Calculated properties

Crystal & System & Theory & Remark & Result \\
\hline
one N atom replacing one O atom in a-InGaZnO₄ cooled at a rate of 270 K ps⁻¹ & at an O site originally bonded to Ga at 1.83 Å, Ga at 1.99 Å, In at 2.21 Å, In at 2.45 Å & HSE06 (relaxed in HSE06) & a learned potential made the glass; not checked against measurements, and a related check on crystals missed; one site in one model; may include the glass's own relaxation & effective correlation energy U -0.15 eV \\
H interstitial near the Al₂O₃/Al₀.₂₅Ga₀.₇₅N(0001) interface & 2.4 Å into the amorphous Al2O3 from interface 1, the Ga face, (0001), of Al0.25Ga0.75N against Al2O3, bonded to 1 O at charge +1, bonded to 3 Al at charge -1 & DFT (r2SCAN) & one site in one model; its depth differs with its charge; the same calculation in HSE06 missed its lab check & Hubbard U of the defect level, U_eff, with q = 0 as the middle charge state -3.04 eV \\
an O vacancy near the interface of HfSiO4 on Si(001) & 5.7 Å into the amorphous HfSiO4 from interface 2, the lower (001) face of Si against HfSiO4, at a site bonded to 2 Si & TASK & one site in one model; not converged with the cell's size; a lower structure may be missing; the same calculation in HSE06 missed its lab check & Hubbard U of the defect level, U_eff, with q = +1 as the middle charge state -1.29 eV \\
an N vacancy near the interface of SiO2 on the polar faces of GaN & 1.3 Å into the GaN from interface 1, the Ga face, (0001), of GaN against SiO2, at a site bonded to 4 Ga & DFT (r2SCAN) & one site in one model; the defect moves or rebonds away from this site; includes a wider rearrangement of the stack; the same calculation in HSE06 missed its lab check & Hubbard U of the defect level, U_eff, with q = 0 as the middle charge state 0.36 eV; Hubbard U of the defect level, U_eff, with q = -1 as the middle charge state 1.23 eV; Hubbard U of the defect level, U_eff, with q = -2 as the middle charge state -0.14 eV \\
near-interface V_N in a SiO₂/Si₃N₄ stack & 4.6 Å into the amorphous Si3N4 from interface 1, at a site bonded to 3 Si & HISS & one site in one model; not converged with the cell's size; the same calculation in HSE06 missed its lab check & Hubbard U of the defect level, U_eff, with q = +1 as the middle charge state 2.73 eV; Hubbard U of the defect level, U_eff, with q = 0 as the middle charge state 0.20 eV; Hubbard U of the defect level, U_eff, with q = -2 as the middle charge state 0.27 eV \\
an O vacancy near the interface of amorphous SiO2 on amorphous InGaZnO4 (model 2) & 5.2 Å into the amorphous InGaZnO4 from interface 1, at a site bonded to 1 Ga + 1 In + 2 Zn & hybrid DFT (HSE06) & one site in one model; a nearby site is lower; a lower state of another sort isn't counted; not converged with the cell's size; a lower structure may be missing; this method missed its lab check & Hubbard U of the defect level, U_eff, with q = +1 as the middle charge state -1.05 eV \\
interstitial O in amorphous Ga-Zn oxide (Ga:Zn = 1:1) & at a site where it rests at charge 0 as a peroxide ion, with O bonded to Ga at 1.98 Å, Zn at 2.15 Å, and O bonded to Ga at 1.92 Å, Zn at 1.98 Å, Zn at 2.15 Å & hybrid DFT (HSE06) & a learned potential made the glass; not checked against measurements, and a related check on crystals missed; a single hole may be bound too weakly; one site in one model & effective correlation energy U -1.01 eV \\
interstitial oxygen in amorphous indium zinc oxide (In:Zn = 5:1) & at a site where it rests at charge 0 as a peroxide ion, with O bonded to In at 2.19 Å, In at 2.20 Å, In at 2.64 Å, and O bonded to In at 2.13 Å, In at 2.29 Å & DFT (r2SCAN) & a learned potential made the glass; not checked against measurements, and a related check on crystals missed; a single hole may be bound too weakly; one site in one model; includes a lasting rearrangement of the glass & effective correlation energy U -0.13 eV \\
O-vacancy defect near the interface of an amorphous Al₂O₃ film on amorphous InGa₃Zn₂O₈ & 1.2 Å into the amorphous Al2O3 from interface 1, at a site bonded to 2 Al + 1 Ga & DFT (r2SCAN) & one site in one model; a nearby site is lower; a lower state of another sort isn't counted; includes a wider rearrangement of the stack; not converged with the cell's size; a lower structure may be missing; the same calculation in HSE06 missed its lab check & Hubbard U of the defect level, U_eff, with q = +1 as the middle charge state -0.73 eV \\
Si vacancy near the SiO₂-covered polar faces of 4H-SiC & 3.2 Å into the 4H-SiC from interface 1, the Si face, (0001), of 4H-SiC against SiO2, at a site bonded to 4 C & DFT (r2SCAN) & one site in one model; the defect moves or rebonds away from this site; the same calculation in HSE06 missed its lab check & Hubbard U of the defect level, U_eff, with q = +1 as the middle charge state 0.82 eV; Hubbard U of the defect level, U_eff, with q = 0 as the middle charge state -0.77 eV; Hubbard U of the defect level, U_eff, with q = -1 as the middle charge state 0.89 eV \\
interstitial oxygen in amorphous indium zinc oxide (In:Zn = 1:3) & at a site where it rests at charge 0 as a peroxide ion, with O bonded to Zn at 2.00 Å, Zn at 2.08 Å, Zn at 2.22 Å, and O bonded to Zn at 2.04 Å, In at 2.13 Å, Zn at 2.13 Å & HISS & a learned potential made the glass; not checked against measurements, and a related check on crystals missed; a single hole may be bound too weakly; one site in one model; a lower form of another sort isn't counted & effective correlation energy U -0.57 eV \\
substitutional N on the O site in amorphous In-Ga-O (In:Ga = 2:1) & mean over 3 sites with 4 In around the replaced O & hybrid DFT (HSE06) & a learned potential made the glass; not checked against measurements, and a related check on crystals missed; a single hole may be bound too weakly & effective correlation energy U -0.20 eV \\
O_i in a-In-Ga-Zn-O (In:Ga:Zn = 5:1:6) & at a site where it rests at charge 0 as a peroxide ion, with O bonded to Ga at 1.88 Å, Zn at 1.98 Å, and O bonded to Zn at 1.98 Å, Zn at 2.01 Å & HSE06 (relaxed in HSE06) & a learned potential made the glass; not checked against measurements, and a related check on crystals missed; one site in one model; includes a lasting rearrangement of the glass & effective correlation energy U -0.86 eV \\
interstitial O₂ molecule in a-InGaZnO of composition In:Ga:Zn = 3:2:1 & at a site beside a void where it rests at charge 0 as a triplet O2 molecule, with O bonded to Zn at 2.36 Å, and O bonded to no metal & DFT (r2SCAN) & a learned potential made the glass; not checked against measurements, and a related check on crystals missed; one site in one model & effective correlation energy U -0.04 eV \\
N vacancy near the interface of Si₃N₄ on the polar faces of GaN & 5.3 Å into the amorphous Si3N4 from interface 2, the N face, (000-1), of GaN against Si3N4, at a site bonded to 3 Si & TASK & one site in one model; includes a wider rearrangement of the stack; the defect moves or rebonds away from this site; not converged with the cell's size; the same calculation in HSE06 missed its lab check & Hubbard U of the defect level, U_eff, with q = +2 as the middle charge state -0.85 eV \\
interstitial oxygen in amorphous indium gallium oxide (In:Ga = 1:1) & at a site where it rests at charge 0 as a peroxide ion, with O bonded to Ga at 1.90 Å, In at 2.43 Å, and O bonded to In at 2.12 Å, In at 2.14 Å & DFT (r2SCAN) & a learned potential made the glass; not checked against measurements, and a related check on crystals missed; a single hole may be bound too weakly; one site in one model & effective correlation energy U -0.26 eV \\
nitrogen-on-oxygen substitutional defect in amorphous indium-gallium-zinc oxide (In:Ga:Zn molar ratio of 2:1:3) & at an O site originally bonded to Ga at 1.87 Å, Zn at 1.97 Å, Zn at 2.02 Å, Zn at 2.20 Å & DD-PBE0 & a learned potential made the glass; not checked against measurements, and a related check on crystals missed; a single hole may be bound too weakly; one site in one model & effective correlation energy U -0.03 eV \\
Ga dangling bond back-bonded to three As atoms near the HfO₂/GaAs(110) interface & 0.9 Å into the GaAs from interface 1, the upper (110) face of GaAs against HfO2 & HISS & one site in one model; the same calculation in HSE06 failed its lab check on Si and SiC & Hubbard U of the defect level, U_eff, with q = 0 as the middle charge state 0.14 eV \\
an O vacancy near the interface of SiO2 on Si0.5Ge0.5(001) strained to Si & 0.7 Å into the amorphous SiO2 from interface 2, at a site bonded to 2 Si & DFT (r2SCAN) & one site in one model; includes a wider rearrangement of the stack; the carrier is trapped on other atoms nearby; the same calculation in HSE06 missed its lab check & Hubbard U of the defect level, U_eff, with q = 0 as the middle charge state 4.11 eV \\
interstitial H near the interface of SiO2 on Si(001) under 1.5% biaxial tension & 8.2 Å into the Si from interface 1, bonded to 2 Si at charge +1, bonded to 1 Si at charge -1 & TASK & one site in one model; the same calculation in HSE06 missed its lab check & Hubbard U of the defect level, U_eff, with q = 0 as the middle charge state 0.06 eV \\
N on O's site in amorphous Ga2O3 & at an O site originally bonded to Ga at 1.83 Å, Ga at 1.90 Å, Ga at 1.93 Å & DD-PBE0 & a learned potential made the glass; not checked against measurements, and a related check on crystals missed; a single hole may be bound too weakly; one site in one model & effective correlation energy U 0.40 eV \\
O vacancy near the o-Hf₀.₅Zr₀.₅O₂(100)/a-SiO₂ interface & 4.6 Å into the amorphous SiO2 from interface 2, at a site bonded to 2 Si & hybrid DFT (HSE06) & one site in one model; not converged with the cell's size; this method missed its lab check & Hubbard U of the defect level, U_eff, with q = +1 as the middle charge state -2.92 eV \\
N-vacancy defect near the interface of an amorphous Al₂O₃ film on amorphous Si₃N₄ & 0.2 Å into the amorphous Si3N4 from interface 2, at a site bonded to 2 Al + 2 Si & DFT (r2SCAN) & one site in one model; the defect moves or rebonds away from this site; includes a wider rearrangement of the stack; not converged with the cell's size; the same calculation in HSE06 missed its lab check & Hubbard U of the defect level, U_eff, with q = +2 as the middle charge state -1.93 eV \\
O_i in a-In-Ga-Zn-O (In:Ga:Zn = 1:1:2) & at a site where it rests at charge 0 as a peroxide ion, with O bonded to Zn at 2.01 Å, In at 2.17 Å, and O bonded to Zn at 1.97 Å, In at 2.29 Å & HSE06 (relaxed in HSE06) & a learned potential made the glass; not checked against measurements, and a related check on crystals missed; one site in one model; includes a lasting rearrangement of the glass & effective correlation energy U -0.59 eV \\